First-principles data

Formula; Symmetry; System; Method; Remark; Formation energy [eV atom⁻¹]; observed
Mg3Sb2As4; No. 215; -; rVV10; -; -0.1; -
Ti2NiCu; No. 129; -; PET-OMat-S (machine-learned potential); -; -0.2; -
SnCdSeS; No. 166; 2 + 2 superlattice; PET-OMat-S (machine-learned potential); -; -0.5; -
Mg6SSe5; No. 8; -; PET-MAD-S 1.6 (machine-learned potential); -; -1.5; -
BiSbSe3; -; sheet; MS2; doubtful: it includes the strain energy of another functional's geometry; -0.3; -
half-Heusler NiZnSb; -; -; PBEsol; -; -0.2; -
TiNbRu2; No. 123; -; LDA; doubtful: it includes the strain energy of another functional's geometry; -0.5; -
TaSnSe4; P2/m; -; PBE+D3(BJ); -; -0.5; -
Si6GeCSn4; No. 7; 2 + 2 superlattice; WC; doubtful: it includes the strain energy of another functional's geometry; 0.2; -
SnS2; -; two-dimensional (2D) nanosheet; revPBE+D3; -; -0.4; -
BaCdBiF; P4/nmm; -; PET-MAD-S 1.6 (machine-learned potential); -; -2.0; -
In4Al2PNSb4; No. 115; 1 + 1 superlattice; LDA; -; 0.0; -
ZnSnO2; No. 129; 4 + 4 superlattice; PBE+D3(BJ); -; -1.2; -
Sc2In2AlGaN6; Cm; 1 + 1 superlattice; r2SCAN; doubtful: it includes the strain energy of another functional's geometry; -1.0; -
CoPt2Cu3; No. 156; -; r2SCAN; doubtful: it includes the strain energy of another functional's geometry; -0.1; -
WSiGe; No. 65; 1 + 1 superlattice; PET-MAD-S 1.6 (machine-learned potential); -; -0.1; -
LaPt2AlSi; P4/nmm; -; optB88-vdW; doubtful: it includes the strain energy of another functional's geometry; -1.1; -
full-Heusler Co2MnSb; -; -; PET-OMat-S (machine-learned potential); -; -0.1; -
Ta2NbCN2; Amm2; -; LDA; doubtful: it includes the strain energy of another functional's geometry; -1.2; -
MgLa2O4; No. 139; -; r2SCAN; -; -3.5; -
Fe2PtNi; No. 123; -; LDA; doubtful: it includes the strain energy of another functional's geometry; -0.1; -
NiCuAl2; No. 123; -; PBE; -; -0.4; -
Fe6NiPt; P4/mmm; 2 + 2 superlattice; PBEsol; -; 0.0; -
Li2SeO3; Cc; -; r2SCAN; doubtful: it includes the strain energy of another functional's geometry; -1.7; Li2SeO3 (phase not stated): formation enthalpy -1031.8 kJ/mol (298 K, solution calorimetry)
Pb2GeSi; No. 115; -; SCAN; doubtful: it includes the strain energy of another functional's geometry; 0.3; -
Cu2AgIn; No. 123; -; PET-MAD-S 1.6 (machine-learned potential); -; 0.0; -
ZrTiSi2; No. 11; 2 + 2 superlattice; PBE; doubtful: it includes the strain energy of another functional's geometry; -0.8; -
Al4SbAsBi2; No. 115; 3 + 3 superlattice; r2SCAN+D3(BJ); doubtful: it includes the strain energy of another functional's geometry; -0.2; -
HfZr2MoN4; Cm; -; PBEsol; -; -1.3; -
TaWS2Se2; No. 6; -; r2SCAN; doubtful: it includes the strain energy of another functional's geometry; -0.9; -
VTiC2; No. 166; -; PBE; -; -0.7; -
CdCl2; -; two-dimensional (2D) nanosheet; PBE+D3(BJ); -; -1.1; -